Computed values

Within DFT (r2SCAN), an O atom (neighbours Ga at 1.83 Å (which has 4 O), Zn at 2.00 Å (5 O), In at 2.12 Å (4 O); 2.41 Å from the defect) at an O vacancy holding one H (charge 0; as H on metal; the missing O was bonded to 1 In and 2 Ga; nearest metals Ga at 1.7 Å, In at 2.3 Å, Ga at 2.5 Å, Ga at 3.5 Å and Zn at 3.6 Å) in low-density amorphous InGaZnO₄ (5.53 g/cm³) (remark: not checked against measurements; a learned potential made the glass; it may ionize in a larger cell; this form is never the stable one in HSE06) is found to have an A_iso(¹⁷O) of -51.6 MHz, a smallest-magnitude ¹⁷O A-tensor principal component of -41.8 MHz, a principal value of A(¹⁷O) with the second-largest magnitude of -41.9 MHz and a largest-magnitude principal component of the oxygen-17 hyperfine interaction of -71.2 MHz.